Simulation summary

## bare Cu(111) versus methylated amorphous SiO2 (a model of SiOCH), with 2.8 Si-CH3 and 1.4 OH per nm², initial uptake of bis(diethylamino)silane after the inhibitor (dimethylamino)trimethylsilane (100 Pa; a layer with a one-molecule gap in each cell wherever it stays, which leaves SiOCH with none), precursor at 10 Pa
transition-state theory on rev-vdW-DF2//r2SCAN+rVV10 (no better than guessing on published processes) results
remark: this method missed its lab check on sticking probabilities; first steps on ideal surfaces, not a film's selectivity; one patch of a glass that a learned potential made; the slab may have a lower form; this approach missed its lab check on selectivity; uptake on Cu(111) may be too high; uptake on SiOCH may be too high
log10 uptake rate on Cu(111) minus log10 uptake rate on SiOCH at 150 °C: 2.6
log10 uptake rate on Cu(111) minus log10 uptake rate on SiOCH at 250 °C: 3.5
log10 uptake rate on Cu(111) minus log10 uptake rate on SiOCH at 350 °C: 4.2